Computed values

Crystal	Method	Equivalent oxide thickness [nm]
F on a 3-fold site in a 2 nm HfO2 film over a 1.6 nm SiO2 interfacial layer with a −0.2 V dipole layer	GGA-PBEsol	2.05